Formula & Space group & Case & Theory & Remark & Result \\
\hline
Si2N2O (disilicon dinitride oxide) & - & struck N lattice atom, sinoite structure, axes c < b < a, PKA bonded to 3 Si, 200-atom supercell, 0 K, recoil about 3° off [001] and 63° from the nearest bond direction, impact parameter 0.2 Å to the N atom 4.8 Å ahead, single trajectory at 61.6 eV PKA energy & HSE06 on r2SCAN geometries & not checked against measurements & maximum potential energy along the trajectory relative to the perfect crystal 47.69 eV \\
clean AlAs(001) with the β form of the centred (4×4) reconstruction & - & reaction As4(g) → As4* (adsorption of a growth species), slab area 1.28 nm² per cell & HSE06-D3(BJ)//r2SCAN+rVV10 & its k-points omit Γ, so the gap may be too wide & calculated thin-slab gap with surface states, substrate before adsorption 1.63 eV; highest occupied state of the slab prior to adsorption, with respect to vacuum -5.55 eV; bottom of the unoccupied states of the slab before adsorption, relative to the vacuum level -3.92 eV; calculated band gap of the slab model with the adsorbed molecule 1.63 eV; E_HOMO − E_vac of the slab with the molecule adsorbed -5.54 eV; LUMO level of the slab with the molecule adsorbed (vacuum level = 0) -3.91 eV \\
amorphous HfO2 on amorphous In2O3 & - & added N atom (bonded to 2 In at 2.08 to 2.11 Å and 2 Hf at 2.12 to 2.20 Å; 0.3 Å into the amorphous In2O3 from the interface) at an O vacancy with 2 N in place of 2 O beside it (charge +2; 0.6 Å into the amorphous In2O3 from the interface) in a stack & r2SCAN ΔSCF on HSE06 geometries & atoms' shifts narrowly missed their lab check; one small model of the interface; includes a wider rearrangement of the stack & N 1s core-level binding energy referenced to the a-In2O3 VBM (calibrated against one experimental line) 394.22 eV \\
near-interface N_O plus F in an a-SiO2/a-InGaZnO4 stack & - & 1.3 Å into the a-InGaZnO4 from interface 1 & TASK & one site in one model; the glass itself may hold the carrier; includes a wider rearrangement of the stack; an unsure charge correction; its depth differs with its charge; the same calculation in HSE06 missed its lab check & defect level (+4/+2) above E_V of a-InGaZnO4 0.99 eV; defect level (+2/-1) above E_V of a-InGaZnO4 1.55 eV; defect level (+2/-2) above E_V of a-InGaZnO4 1.56 eV \\
HfZrO4 & Pc & Sr on Hf's site next to interstitial H, polar orthorhombic phase, Hf and Zr in alternate (001) planes, charge 0, spin 1/2, about C1 symmetry, nucleus: O with 1 O at 2.08 Å, 1 Hf at 2.09 Å, 1 Zr at 2.10 Å and 1 Sr at 2.32 Å, with the most spin & HSE06 & this charge is never the stable one & integrated p spin density inside the atomic PAW sphere 0.512 electrons \\
ZrB2 & P6/mmm & Pt on Zr's site & RPBE on r2SCAN geometries & not checked against measurements; may not be converged with the cell's size & solution energy of Pt relative to bulk Pt and bulk Zr 5.26 eV \\
hydroxyl-terminated α-Al2O3(0001) at a bridging OH coverage of 15.3 nm⁻² & - & F atom (in a molecule with no bond to the surface; bonded to H; accepting 2 H bonds from O, donating an H bond to O) of intact adsorbed HF, 0.73 nm⁻² coverage & PBEsol ΔSCF on r2SCAN+rVV10 geometries & not checked against measurements & F 1s core-level shift (CLS) from the line of F bound to H in gas-phase HF -4.58 eV \\
Cu2O (dicopper oxide) & Pn-3m & chlorine dopant on an oxygen site neighboring a chlorine dopant on an oxygen site (Cl_O–Cl_O), lowest-energy configuration for each charge state & HSE06 & the supercell may bias an open shell's anisotropy; not checked against measurements & minimum dE_f/dε over defect orientations for biaxial tensile strain in the (001) plane, q = -1, E_F at the VBM -14 meV/%; maximum dE_f/dε over defect orientations for biaxial tensile strain in the (001) plane, q = -1, E_F at the VBM 35 meV/%; strain sensitivity of the defect formation energy under [110] uniaxial tensile stress, signed minimum over orientations (q = -1, Fermi level at VBM) -40 meV/%; maximum strain derivative of the defect formation energy over orientations, uniaxial tension along [110], charge state -1, Fermi level at the VBM 64 meV/% \\
monoclinic ZrO2(-111), initially bare, with O replaced by 2 F at 0.8 per nm² & - & recoil ejection of F from the surface, F sitting 0.18 Å below the top atom, 2-fold coordinated to substrate Zr, one run after a 8.194 eV kick straight out along the normal, lateral cell area 1.33 nm², 0 K & r2SCAN molecular dynamics & the fragment may still share charge with the slab where its flight was stopped & sphere-integrated magnetic moment on the F after 6.01 fs 0.00 μB; sphere-integrated magnetic moment on the F after 12.57 fs 0.00 μB; sphere-integrated magnetic moment on the F after 18.66 fs 0.00 μB; sphere-integrated magnetic moment on the F after 26.87 fs 0.00 μB; sphere-integrated magnetic moment on the F after 36.12 fs 0.00 μB; sphere-integrated magnetic moment on the F after 44.61 fs 0.00 μB \\
amorphous phase of In-Ga-Zn-O with 1:2:1 cation stoichiometry & - & O atom (bonded to 2 Ga and 1 Zn at 1.80 to 1.97 Å), defect-free, melt-quenched sample 8 & HSE06 on r2SCAN geometries & such values missed their lab check; a learned potential made the glass & C_Q (e²qQ/h) of ¹⁷O 5.72 MHz \\
cubic boron nitride & F$\bar{4}$3m & Zn atom occupying a B lattice site, charge +1, spin 1, about C3v symmetry, nucleus: N with 3 B at 1.52 to 1.54 Å and 1 Zn at 1.83 Å, with the most spin, mean of 3 alike & DD-PBE0 on HSE06 geometries & - & ¹⁴N isotropic hyperfine coupling constant 5.60 MHz; ¹⁴N dipolar HFCC A_dip (A∥ = A_iso + 2A_dip) 8.06 MHz; ¹⁴N quadrupole coupling constant e²qQ/h 1.06 MHz; spin-up minus spin-down electron count in the atom's Voronoi cell 0.294 electrons \\
bare Ni(111) & - & ordered monolayer of the alcohol C4H10O (R-OH → RO* + ½ H2, R = butyl), 5.5 molecules per nm², 2 per cell & BEEF-vdW on rev-vdW-DF2 geometries & not checked against measurements & reaction energy per molecule relative to the uncoated surface and gas-phase molecules (negative = favorable) -0.28 eV; bare-substrate work function 5.28 eV \\